Li4H3O3I [P21/m, #11]
functional: PW91
E_form: -1.67 eV/atom

ZrTi3Se8 [P-4m2, #115]
functional: LDA
E_form: -1.02 eV/atom

Ga2AlNSb2 [I-4m2]
functional: PBE
E_form: 0.15 eV/atom

WCoAl2 [P4/mmm, #123]
functional: PBEsol
E_form: -0.26 eV/atom

Cu2FeTiSe4 [I-42m, #121]
functional: PBEsol
E_form: -0.37 eV/atom

tetragonal thallium monosulfide [I4/mcm, #140]
functional: PBE
E_form: -0.22 eV/atom
observed: formation enthalpy -52.72 kJ/mol, or -0.2732 eV/atom (298 K)

GeSiN2 [P3m1, #156]
functional: PBE+D3(BJ)
E_form: -0.53 eV/atom

PdP2 [C2/c]
functional: PBEsol
E_form: -0.49 eV/atom

In3AsSb2 [I-4m2]
functional: SCAN
E_form: -0.21 eV/atom

SmMn6Ge4Si2 [P6/mmm]
functional: PBE
E_form: -0.30 eV/atom

CsInI4 [Cmmm]
functional: PET-MAD-S 1.6 (machine-learned potential)
E_form: -1.10 eV/atom

hafnium(IV) silicate [I-4m2, #119]
functional: LDA
E_form: -3.37 eV/atom
observed: HfSiO4 (hafnon (zircon structure), I41/amd): formation enthalpy -2050.6 kJ/mol, or -3.5422 eV/atom (298 K, drop solution calorimetry)

In2Ga3AlSb6 [P3m1, #156]
functional: PBE
E_form: -0.12 eV/atom

Pb2SeS [P-4m2]
functional: r2SCAN
remark: doubtful
E_form: -0.43 eV/atom

Li2TaNbO6 [C2, #5]
functional: SevenNet-l3i5 (machine-learned potential)
E_form: -2.55 eV/atom

InGa4AlAs6 [P3m1, #156]
functional: PBE
E_form: -0.33 eV/atom

TaHf2NbSi4 [Pmmm, #47]
functional: MACE-MPA-0 (machine-learned potential)
E_form: -0.35 eV/atom

InBAl2N4 [P3m1, #156]
functional: LDA
remark: doubtful: it includes the strain energy of another functional's geometry
E_form: -0.95 eV/atom

PbSnSSe [P4/mmm, #123]
functional: PBEsol
E_form: -0.49 eV/atom

CrFe2Al [Fm-3m, #225]
functional: r2SCAN
remark: doubtful: it includes the strain energy of another functional's geometry
E_form: 0.08 eV/atom

WMoO4 [P-421m, #113]
functional: PBEsol
E_form: -2.03 eV/atom

Mg3Cd5Te8 [Amm2, #38], Amm2-type order, 54% pairs of dissimilar atoms
functional: LDA
E_form: -0.50 eV/atom

LaYSc2O6 [I-42m]
functional: LDA
remark: doubtful: it includes the strain energy of another functional's geometry
E_form: -3.81 eV/atom

AgAu2Sn [Pmm2, #25]
functional: MACE-MPA-0 (machine-learned potential)
E_form: -0.07 eV/atom

CdZnO2 [P4/nmm, #129]
functional: MACE-MPA-0 (machine-learned potential)
remark: doubtful: it includes the strain energy of another functional's geometry
E_form: -0.97 eV/atom

CuAu-ordered InGaSb2 [P-4m2, #115]
functional: r²SCAN+D4
remark: doubtful: it includes the strain energy of another functional's geometry
E_form: -0.19 eV/atom

NbWSe2Te2 [P3m1]
functional: PET-OMat-S (machine-learned potential)
remark: doubtful: it includes the strain energy of another functional's geometry
E_form: -0.43 eV/atom

MgCdScGa3O8 [R3m, #160]
functional: MACE-MPA-0 (machine-learned potential)
E_form: -2.29 eV/atom

SbGa3AlP5 [R3m, #160]
functional: r2SCAN
E_form: -0.30 eV/atom

CsLiTa2O6 [Fm-3m, #225]
functional: r2SCAN
E_form: -2.66 eV/atom

Ca2HfNbO6 [P4/mmm, #123]
functional: PBEsol
E_form: -3.08 eV/atom

Ga6Se7 [P21/m, #11]
functional: AM05
remark: doubtful: it includes the strain energy of another functional's geometry
E_form: -0.42 eV/atom